Computed values

Ru-for-Ni substitution in amorphous Ni55W45, averaged over sites / r2SCAN meta-GGA (remark: not checked against measurements; a learned potential made the glass; only 2 sites gave a value; sites were chosen for an easy hop of the host's atom) / barrier to hop into a neighbouring Ni vacancy 0.22 eV